At the PET-MAD-S 1.6 (machine-learned potential) level, La₈Au₂Ag [C2/m] (remark: without LO-TO splitting) shows a highest optical phonon frequency at Γ of 119 cm-1.